compound & space group & system & theory & result & measured \\
\hline
tetragonal BeLi$_{2}$SnTe$_{4}$ & I-4, #82 & gap: own, wavelength: 248, period: 100, width: 30, height: 150 & r2SCAN+rVV10, with independent particles & n (film, λ = 248 nm) 2.65; film extinction coefficient at 248 nm 1.77 & - \\
hexagonal Pd$_{3}$V(0001) slab & P6$_{3}$/mmc, #194 & - & DFT-r2SCAN & vacuum work function 4.83 eV & - \\
c-BN & - & temperature: 300, grain: 20 & Boltzmann equation in r2SCAN+rVV10 & BTE-calculated mean phonon thermal conductivity κ$_{ph}$ at 300 K using the r²SCAN functional 867.82 W/(m K); κ$_{lat}$ along the lowest-conductivity axis (T = 300 K, BTE, r²SCAN) 867.82 W/(m K); κ$_{L}$,max/κ$_{L}$,min at 300 K (r2SCAN, BTE) 1.00; r2SCAN BTE mode-averaged phonon linewidth normalized by frequency at 300 K 0.00 %; Wigner coherence term as a fraction of the total lattice thermal conductivity at 300 K (r2SCAN, Boltzmann transport) 0.00 %; mean phonon thermal conductivity κ$_{ph}$ at 300 K and 20 nm grain size calculated using r2SCAN with van der Waals corrections 68.7 W/(m K) & thermal conductivity = 748 W/(m K) (cubic, 300 K) \\
ZnIn2GeN4 & I-42m & carriers: electrons & PBEsol, with HSE06's band energies & μ$_{e}$ (best axis, full e–ph matrix elements) 2400 cm²/Vs; ab-plane electron mobility μ$_{e}$ for tetragonal, trigonal or hexagonal symmetry 2400 cm²/Vs; electron mobility along [001] (tetragonal) or [0001] (trigonal or hexagonal) 2300 cm²/Vs; electron mobility weighted by the density-of-states effective mass to the power 3/2 120 cm²/Vs; momentum relaxation time τ$_{m}$ of electrons 190 fs; n-type Seebeck coefficient magnitude predicted by that model for 10¹⁸ carriers/cm³ 200 uV/K & - \\